DFT results

According to ωB97M-V//ωB97X-D3(BJ), gaseous Co(NH2)2Cl2 (remark: a ground state's spin is unsure) has an energy of the quartet relative to the sextet of 2.8 kJ/mol and an energy of the doublet relative to the sextet of 23.9 kJ/mol.